## Na4AgAuAs2 (C2/m)
r2SCAN results
mean Bader basin volume V_Bader of Na: 10.3 Å^3
mean Bader basin volume V_Bader of Ag: 27.9 Å^3
mean Bader basin volume V_Bader of Au: 32.5 Å^3
mean Bader basin volume V_Bader of As: 39.5 Å^3